cubic boron arsenide, diffusion of interstitial Al, path: the lowest for long-range travel, charge +3
functional: DFT (PBEsol)
remark: not checked against measurements
lowest principal value of the saddle's elastic dipole less the ground state's orientation average (positive if it expands the crystal): -2.3 eV
middle principal value of the saddle's elastic dipole less the ground state's orientation average (positive if it expands the crystal): 6.4 eV
highest principal value of the saddle's elastic dipole less the ground state's orientation average (positive if it expands the crystal): 6.4 eV

Si2N2O in Cmc21, Ag migration by the interstitial mechanism, path: the lowest for long-range travel along one line, charge 0
functional: DFT (r2SCAN)
remark: the supercell may bias an open shell's anisotropy; not checked against measurements
lowest principal value of the saddle's elastic dipole less the ground state's orientation average (positive if it expands the crystal): -3.0 eV
middle principal value of the saddle's elastic dipole less the ground state's orientation average (positive if it expands the crystal): 1.4 eV
highest principal value of the saddle's elastic dipole less the ground state's orientation average (positive if it expands the crystal): 3.5 eV

theta-Al2O3 in C2/m, Y migration by the vacancy mechanism, path: the lowest for long-range travel along one line, on Al's site, paired with a vacancy of Al, charge -3
functional: DFT (r2SCAN)
remark: a rival form or path lies close; not checked against measurements
lowest principal value of the saddle's elastic dipole less the ground state's orientation average (positive if it expands the crystal): -15.2 eV
middle principal value of the saddle's elastic dipole less the ground state's orientation average (positive if it expands the crystal): 9.2 eV
highest principal value of the saddle's elastic dipole less the ground state's orientation average (positive if it expands the crystal): 24.3 eV